Hf adatom on Al(110); RPBE (remark: the same calculation in r2SCAN+rVV10 missed its lab check on barriers; the adatom is metastable, as it's lower once it enters or rearranges the surface; it may sink or react before it hops); minimum activation energy for surface diffusion by hopping 1.886 eV